Q: What does Boltzmann equation in PET-MAD, on a structure that the potential relaxed and DFT didn't give for MgZn2Te3 (Cc) (temperature: 300)?
A: The mean LTC at room temperature (phonon Boltzmann equation, machine-learned force field) is 15.16 W/m-K, the largest eigenvalue of the κl tensor at room temperature (MLIP + BTE) is 16.74 W/m-K, the min. principal κL (300 K, BTE, MLIP) is 13.13 W/m-K, the κph anisotropy ratio (max/min, 300 K, MLFF + BTE) is 1.27, the MLIP-BTE average κ_lat at room temperature with no isotope scattering is 15.73 W/m-K and the avg. phonon linewidth/frequency (300 K, BTE, ML potential) is 0.90 %.

Task: estimate the Boltzmann equation in PET-MAD, on a structure that the potential relaxed and DFT didn't result for Al2SiO5 (Pnnm) (temperature: 300).
Answer: mean LTC at room temperature (phonon Boltzmann equation, machine-learned force field) 10.54 W/m-K, largest eigenvalue of the κl tensor at room temperature (MLIP + BTE) 13.07 W/m-K, min. principal κL (300 K, BTE, MLIP) 7.42 W/m-K, κph anisotropy ratio (max/min, 300 K, MLFF + BTE) 1.76, MLIP-BTE average κ_lat at room temperature with no isotope scattering 10.56 W/m-K and avg. phonon linewidth/frequency (300 K, BTE, ML potential) 1.78 %
In experiments on Al2SiO5 (Pnnm), the thermal conductivity is 7.57 W/(m K) (andalusite, polycrystal, 298 K).

Task: estimate the Boltzmann equation in PET-MAD, on a structure that the potential relaxed and DFT didn't result for BeCdGe2As4 (I-4) (temperature: 300).
Answer: mean LTC at room temperature (phonon Boltzmann equation, machine-learned force field) 13.55 W/m-K, largest eigenvalue of the κl tensor at room temperature (MLIP + BTE) 14.52 W/m-K, min. principal κL (300 K, BTE, MLIP) 11.62 W/m-K, κph anisotropy ratio (max/min, 300 K, MLFF + BTE) 1.25, MLIP-BTE average κ_lat at room temperature with no isotope scattering 14.02 W/m-K and avg. phonon linewidth/frequency (300 K, BTE, ML potential) 0.55 %

Q: What does Boltzmann equation in PET-MAD, on a structure that the potential relaxed and DFT didn't give for LuTaO4 (P2/c) (temperature: 300)?
A: The mean LTC at room temperature (phonon Boltzmann equation, machine-learned force field) is 5.42 W/m-K, the largest eigenvalue of the κl tensor at room temperature (MLIP + BTE) is 6.73 W/m-K, the min. principal κL (300 K, BTE, MLIP) is 3.43 W/m-K, the κph anisotropy ratio (max/min, 300 K, MLFF + BTE) is 1.96, the MLIP-BTE average κ_lat at room temperature with no isotope scattering is 5.42 W/m-K and the avg. phonon linewidth/frequency (300 K, BTE, ML potential) is 2.22 %.

Task: estimate the Boltzmann equation in PET-MAD, on a structure that the potential relaxed and DFT didn't result for MgMoTeO6 (P21212) (temperature: 300).
Answer: mean LTC at room temperature (phonon Boltzmann equation, machine-learned force field) 2.67 W/m-K, largest eigenvalue of the κl tensor at room temperature (MLIP + BTE) 3.81 W/m-K, min. principal κL (300 K, BTE, MLIP) 1.01 W/m-K, κph anisotropy ratio (max/min, 300 K, MLFF + BTE) 3.79, MLIP-BTE average κ_lat at room temperature with no isotope scattering 2.69 W/m-K and avg. phonon linewidth/frequency (300 K, BTE, ML potential) 2.80 %

Task: estimate the Boltzmann equation in PET-OMat, on a structure that the potential relaxed and DFT didn't result for Ga4Cr2O9 (P-3c1) (temperature: 300).
Answer: mean LTC at room temperature (phonon Boltzmann equation, machine-learned force field) 9.69 W/m-K, MLIP-BTE average κ_lat at room temperature with no isotope scattering 9.91 W/m-K, avg. phonon linewidth/frequency (300 K, BTE, ML potential) 1.64 %, MLIP-BTE fraction of phonon thermal conductivity arising from intermode tunneling at room temperature 5.79 %, proportion of heat-carrying phonon scattering due to 4-phonon interactions at room temperature (Peierls-Boltzmann equation, machine-learning force field) 7.2 % and κ-weighted median phonon MFP (MLIP, BTE, 300 K) 47.1 nm

Task: estimate the Boltzmann equation in PET-MAD, on a structure that the potential relaxed and DFT didn't result for MgO (magnesium oxide) (Fm-3m) (temperature: 300).
Answer: mean LTC at room temperature (phonon Boltzmann equation, machine-learned force field) 53.96 W/m-K, largest eigenvalue of the κl tensor at room temperature (MLIP + BTE) 53.96 W/m-K, min. principal κL (300 K, BTE, MLIP) 53.96 W/m-K, κph anisotropy ratio (max/min, 300 K, MLFF + BTE) 1.00, MLIP-BTE average κ_lat at room temperature with no isotope scattering 62.68 W/m-K and avg. phonon linewidth/frequency (300 K, BTE, ML potential) 0.72 %
Experiment gives it a thermal conductivity of 42 W/(m K) (ceramic, 293 K, commercial material).

Task: estimate the Boltzmann equation in PET-MAD, on a structure that the potential relaxed and DFT didn't result for CuGeAsTe (R3m) (temperature: 300) (remark: without scattering by electrons; metallic, and in good metals electrons carry most of the heat; the lattice part leaves out scattering by electrons, so may be too high).
Answer: mean LTC at room temperature (phonon Boltzmann equation, machine-learned force field) 12.82 W/m-K, largest eigenvalue of the κl tensor at room temperature (MLIP + BTE) 13.40 W/m-K, min. principal κL (300 K, BTE, MLIP) 11.65 W/m-K, κph anisotropy ratio (max/min, 300 K, MLFF + BTE) 1.15, MLIP-BTE average κ_lat at room temperature with no isotope scattering 13.27 W/m-K and lattice thermal conductivity along the a axis at room temperature from the Boltzmann transport equation with a machine learning interatomic potential 13.40 W/m-K